First-principles data

At the HISS level, interstitial O in amorphous In-Ga-Zn oxide (In:Ga:Zn = 1:1:2) (at a site where it rests at charge 0 as a peroxide ion, with O bonded to Ga at 2.14 Å, Zn at 2.16 Å, In at 2.22 Å, and O bonded to Ga at 1.91 Å, Zn at 2.10 Å, Zn at 2.11 Å) (remark: a learned potential made the glass; not checked against measurements, and a related check on crystals missed; a single hole may be bound too weakly; one site in one model) shows a transition level ε(−1/0) measured down from the CBM of 0.87 eV, a transition level ε(−2/−1) measured down from the CBM of 1.82 eV, a transition level ε(−1/0) measured from the VBM of 2.46 eV and a transition level ε(−2/−1) measured from the VBM of 1.51 eV.
According to HSE06 (relaxed in HSE06), V_O defect in amorphous In-Ga-Zn oxide, In/Ga/Zn = 1/2/1 (model 2 (171 atoms/cell)) (remark: a learned potential made the glass; not checked against measurements; the RPA puts such levels lower in energy; corrected for the glass's own relaxation) has a defect level +2/0 below EC (positive = below the CBM), with each charge state at its minimum-energy site of -0.17 eV.
At the DD-PBE0 level, a single F-for-O substitution in an amorphous oxide with cation composition In:Ga:Zn = 3:1:2 (at an O site originally bonded to Zn at 1.94 Å, Ga at 1.95 Å, Zn at 2.06 Å, In at 2.24 Å) (remark: a learned potential made the glass; not checked against measurements; one site in one model; may include the glass's own relaxation; includes a lasting rearrangement of the glass) shows a transition level ε(−1/+1) measured down from the CBM of -1.12 eV.
According to DD-PBE0, a single N-for-O substitution in an amorphous oxide with cation composition In:Ga:Zn = 2:3:1 (O site, d(Ga–O) = 1.84, 1.87 Å and d(In–O) = 2.07 Å in the defect-free cell) (remark: a learned potential made the glass; not checked against measurements, and a related check on crystals missed; a single hole may be bound too weakly; one site in one model) has a transition level ε(0/+1) measured down from the CBM of 2.14 eV, a transition level ε(−1/0) measured down from the CBM of 1.49 eV, a transition level ε(0/+1) measured from the VBM of 1.56 eV and a transition level ε(−1/0) measured from the VBM of 2.21 eV.